DFT results

| crystal | symmetry | method | remark | result |
|---|---|---|---|---|
| monoclinic Cu5(SeO3)4Cl2 | P21/c | r2SCAN+U | - | energy above hull (E_hull) 0.0 meV per atom; crystal density 4.32 g/cm^3 |
| monoclinic C5H12GaN | P21/c | r2SCAN+rVV10 | - | number of electrons in occupied 4p states per Ga atom 1.5; occupied Ga 4p band centre relative to the VBM -1.97 eV; number of electrons in occupied 2p states per C atom 3.1; occupied C 2p band centre relative to the VBM -4.62 eV |
| orthorhombic La2RhPtGe4 | Amm2 | r2SCAN | - | C11 165 GPa; C12 68.8 GPa; C13 97.2 GPa; C22 155 GPa; C23 70.8 GPa; C33 175 GPa |
| orthorhombic Mg2NiPt | Cmmm | r2SCAN | - | Mg-site V_zz -0.86 ×10²¹ V/m²; η of the EFG at Mg 0.58; magnitude of the Mg quadrupole coupling constant 4.12 MHz; Mg NQR frequency ν_NQR (highest line) 1.17 MHz; Ni-site V_zz 0.97 ×10²¹ V/m²; η of the EFG at Ni 0.68 |
| monoclinic Sr2Pd6GeSb | C2/m | r2SCAN | - | ratio of absorption cross-section to particle volume for a small sphere suspended in water at wavelengths of 400 to 700 nm 19 μm²/μm³; ratio of absorption cross-section to particle volume for a small sphere suspended in water at wavelengths of 700 to 1350 nm 7.5 μm²/μm³ |
| orthorhombic CuAg6Au5 | Immm | r2SCAN | - | E_form -0.05 eV per atom |
| trigonal Hf3PtCu2 | P-3m1 | r2SCAN | - | Cu-site V_zz 1.07 ×10²¹ V/m²; η of the EFG at Cu 0.00; magnitude of the Cu quadrupole coupling constant 5.67 MHz; Cu NQR frequency ν_NQR (highest line) 2.83 MHz |
| K2Ag2MgBr6 | C2/m | r2SCAN+rVV10 | - | energy separation between the two highest valence bands 0.05 eV |
| monoclinic In3Se2S2 | C2/m | r2SCAN+rVV10 | - | C11 68.6 GPa; C12 32.0 GPa; C13 23.7 GPa; C22 52.9 GPa; C23 39.1 GPa; C33 60.4 GPa |
| FePt3 | Cmmm | r2SCAN | metallic, and in good metals electrons carry most of the heat | B/G 2.67; longitudinal wave speed c_L 4.51 km/s; v_t 2.25 km/s; average speed of sound 2.53 km/s; Debye temperature T_D 307 K; theoretical minimum κ_L 0.83 W m⁻¹ K⁻¹ |
| tetragonal Sn2SbO6 | P42/mnm | r2SCAN | - | g(E_F) 0.23 per eV per atom |
| trigonal BaHgNpBr6 | P312 | r2SCAN+rVV10 | - | onset of opposite-spin states below the top of the valence band 0.09 eV; onset of opposite-spin states above the bottom of the conduction band 0.68 eV |
| tetragonal Pd4As | P-421c | r2SCAN | - | mean Bader basin volume V_Bader of Pd 16.0 Å³; mean Bader basin volume V_Bader of As 13.3 Å³ |
| Rh5Pd | P4/mmm | r2SCAN | - | reflectivity (450 nm) 77 %; reflectivity (550 nm) 81 %; reflectivity (633 nm) 83 %; reflectivity (650 nm) 83 % |
| tetragonal AgIn3As2S2 | P-4m2 | r2SCAN+rVV10 | - | dE_g/dP 45.5 meV/GPa; theoretical derivative of the band gap with respect to ln V -2.76 eV; theoretical direct band gap deformation potential ∂E_g,dir/∂ln V -2.76 eV; bulk modulus −V(∂P/∂V) 60.7 GPa |
| orthorhombic LaIr2Ga3 | Cmcm | r2SCAN | - | La-site V_zz -11.9 ×10²¹ V/m²; η of the EFG at La 0.24; magnitude of the La quadrupole coupling constant 59.1 MHz; La NQR frequency ν_NQR (highest line) 12.6 MHz |